DFT results

Calculations on substitutional Au on the Hg site in lithium mercury thallium sulfide (LiHg₂TlS₄) (I4̄2m, No. 121) (substitution level 1/8) with DD-r2SCANH yield a theoretical HOMO-LUMO gap of 0.000 eV and a maximum site-projected spin moment of 0.251 Bohr magnetons.

Calculations on substitutional Pt on the Si site in β-molybdenum disilicide (P6₂22, No. 180) (substitution level 1/18) with TASK yield a theoretical HOMO-LUMO gap of 0.000 eV.

Calculations on substitutional Ga on the Sn site (next to 3 S and 3 Se) in Sn₂GeS₂Se₄ (P3m1, No. 156) (substitution level 1/8) with r2SCAN+D3(BJ)-ATM yield a theoretical HOMO-LUMO gap of 0.000 eV.

With PBEsol+D3, we obtain for substitutional Sn on the Ga site in calcium gallium aluminum sulfide (CaGaAlS₄) (C2/c, No. 15) (substitution level 1/6) a theoretical HOMO-LUMO gap of 0.040 eV.

With HSE06, we obtain for the neutral Si vacancy (site 3 of 12) in SnGe₃Si₁₂ (Cm, No. 8) (calculated in a cell of 48 atoms) (remark: doubtful: the moment doesn't fit the electron count, so bands are partly filled on this k-mesh) a theoretical HOMO-LUMO gap of 0.000 eV, a net magnetic moment of the simulation cell (spin only) of 1 Bohr magnetons and a maximum site-projected spin moment of 0.159 Bohr magnetons.

With PBEsol0, we obtain for the neutral Sc vacancy (site 2 of 2) in scandium aluminum nitride (ScAl₂N₃) (P3m1, No. 156) (calculated in a cell of 48 atoms) a theoretical HOMO-LUMO gap of 1.315 eV and a maximum site-projected spin moment of 0.629 Bohr magnetons.

Calculations on the neutral Sb vacancy (site 2 of 2) in Cs₄Sb₂O₅ (Cm, No. 8) (calculated in a cell of 44 atoms) with HSE06 yield a theoretical HOMO-LUMO gap of 0.688 eV, a net magnetic moment of the simulation cell (spin only) of 1 Bohr magnetons and a maximum site-projected spin moment of 0.894 Bohr magnetons.

With PBEsol, we obtain for a neutral As-on-Ga antisite (site 3 of 5) in Ga5Al3As8 (R3m) (48-atom cell) a theoretical HOMO-LUMO gap of 0.142 eV.

With LDA, we obtain for Ti substituting for In in InGa3As2Sb2 (C2) (1 in 4) (remark: doubtful: the moment doesn't fit the electron count, so bands are partly filled on this k-mesh) a theoretical HOMO-LUMO gap of 0.000 eV.

With HSE06, we obtain for HgInAsSe (R3m, No. 160) a theoretical HOMO-LUMO gap of 0.199 eV.

With HSE06+D3(BJ), we obtain for InSb₅Te₉ (Cm, No. 8) a theoretical HOMO-LUMO gap of 0.000 eV.

With r2SCAN, we obtain for substitutional As on the Te site (site 4 of 5) in Hg₅ZnSeTe₅ (P1, No. 1) (substitution level 1/15) a theoretical HOMO-LUMO gap of 0.000 eV.

With HSE06, we obtain for Ge11SiC4 (Pm) a theoretical HOMO-LUMO gap of 0.000 eV.

With HSE06, we obtain for the neutral Cu interstitial in InGa₄AsSb₄ (Cm, No. 8) (calculated in a cell of 30 atoms) a theoretical HOMO-LUMO gap of 0.000 eV.

Calculations on the neutral Ga vacancy (next to 3 As and 1 P) in In₂GaPAs₂ (P3m1, No. 156) (calculated in a cell of 48 atoms) with PBEsol yield a theoretical HOMO-LUMO gap of 0.000 eV.

With HSE06, we obtain for a neutral As vacancy in Ga6N2P3As (P3m1) (48-atom cell) a theoretical HOMO-LUMO gap of 0.000 eV.